Within PBEsol, Mg6Se2TeS3 (space group P1) is found to have a Voigt–Reuss–Hill shear modulus of 15.71 GPa, a VRH Young's modulus of 42.64 GPa, a Poisson's ratio (Hill) of 0.357, a longitudinal wave velocity of the polycrystalline aggregate of 4.946 km s⁻¹ and a shear sound speed (polycrystalline) of 2.334 km s⁻¹.
Cs2KNaOAt2 (space group Immm) was studied in HSE12s+SOC, where its Voigt–Reuss–Hill shear modulus equals 4.11 GPa, its VRH Young's modulus equals 11.01 GPa, its max. Γ phonon freq. (computed cell) equals 283.8 cm-1, its Poisson's ratio (Hill) equals 0.340, its longitudinal wave velocity of the polycrystalline aggregate equals 1.941 km s⁻¹ and its shear sound speed (polycrystalline) equals 0.956 km s⁻¹.
Within PBEsol, the indium aluminum arsenide In5Al2As7 (space group R3m, No. 160) is found to have a Voigt–Reuss–Hill shear modulus of 29.24 GPa, a VRH Young's modulus of 75.35 GPa, a C11 of 103.8 GPa, a C12 of 40.10 GPa, a C13 of 33.50 GPa and a C33 of 112.4 GPa.
WCu2Al intermetallic (space group P4mm, No. 99) was studied in MACE-MPA-0 (machine-learned potential), where its Voigt–Reuss–Hill shear modulus equals 60.98 GPa, its VRH Young's modulus equals 165.2 GPa, its C11 equals 305.7 GPa, its C12 equals 156.7 GPa, its C13 equals 170.0 GPa and its C33 equals 180.3 GPa.
Y2ScCu2AgO6 (space group C2, No. 5) was studied in MACE-MPA-0+D3(BJ) (machine-learned potential), where its Voigt–Reuss–Hill shear modulus equals 33.25 GPa, its VRH Young's modulus equals 90.86 GPa, its max. Γ phonon freq. (computed cell) equals 613.6 cm-1, its formation energy referenced to the C2/m phases of Y2ScCu3O6 and Y2ScAg3O6 equals 16.40 meV atom⁻¹, its Poisson's ratio (Hill) equals 0.366 and its longitudinal wave velocity of the polycrystalline aggregate equals 5.554 km s⁻¹.
Ru4GeSi3 (space group R3, No. 146) was studied in PBEsol, where its Voigt–Reuss–Hill shear modulus equals 105.2 GPa, its VRH Young's modulus equals 272.3 GPa, its C11 equals 380.2 GPa, its C12 equals 153.2 GPa and its C13 equals 130.2 GPa.
Within PBEsol, the barium gold nitride Ba2AuN (space group R-3m, No. 166) is found to have a Voigt–Reuss–Hill shear modulus of 18.66 GPa, a VRH Young's modulus of 48.84 GPa, a C11 of 61.53 GPa, a C12 of 30.22 GPa and a C13 of 30.47 GPa.
Within PET-OMat-S (machine-learned potential), Ba2Zn4Al2SiGe (space group Amm2, No. 38) is found to have a Voigt–Reuss–Hill shear modulus of 31.71 GPa, a VRH Young's modulus of 78.33 GPa, a max. Γ phonon freq. (computed cell) of 298.3 cm-1, a formation energy referenced to the I4mm phases of BaZn2AlGe and BaZn2AlSi of -0.829 meV atom⁻¹, a Poisson's ratio (Hill) of 0.235 and a longitudinal wave velocity of the polycrystalline aggregate of 4.223 km s⁻¹.